DFT results

| Compound | Method | Remark | ΔE_rxn (species adsorbed separately) [eV] |
|---|---|---|---|
| CHNH2(a) → CHNH(a) + H(a) on the Ru(10-15) facet | optB88-vdW//rev-vdW-DF2 | not checked against measurements | -0.58 |